Simulation summary

ScBP2 (Amm2) / DFT-PBEsol / E_f: -0.44 eV/atom
Pt2Pd2GeSi3 (Pm), -2.25% [010] uniaxial strain / SevenNet-l3i5 (machine-learned potential) / volume per atom: 15.6 A^3/atom
palladium silicide (P63/mmc), at a pressure of 16 GPa / DFT-PBEsol / unit cell dimension c: 5.352 angstrom / density: 10.30 g cm⁻³ / average nearest-neighbour interatomic distance: 2.468 angstrom / avg. 1NN shell distance (Pd site): 2.649 angstrom; vs measured: Pd2Si (P-62m) at ambient pressure: density 9.6 g/cm³
rock-salt indium nitride / GFN1-xTB (tight binding) / polycrystalline longitudinal sound velocity: 5.452 km/s / v_t (polycrystal): 3.115 km/s / Debye temperature (elastic): 424.1 K; vs measured: InN (wurtzite, P63mc): Debye temperature 660 K (calorimetric, calorimetry)
rock-salt thallium bromide, +1.2% [001] uniaxial strain / HSE06@PBE / theoretical energy gap: 2.54 eV; vs measured: unstrained TlBr (CsCl type, Pm-3m): band gap 2.68 eV (indirect)
Au2H2PCl (Pm) / optB88-vdW (remark: doubtful) / harmonic average of the effective mass of holes over crystal directions: 0.221 mₑ
MnRh6Co (P-6m2) / DFT-PBEsol / near-Fermi-level density of states (DOS, window half-width ≈ 0.2 eV): 1.415 states/eV per atom / spin polarisation of the electronic states near the Fermi level: -18.63 % / largest local magnetic moment (spin contribution): 2.920 μB
bismuth scandate (P4mm), at a pressure of 4 GPa / DFT-PBEsol / minimum optical phonon frequency ω_min at the Γ point (imaginary modes negative): -105.7 cm-1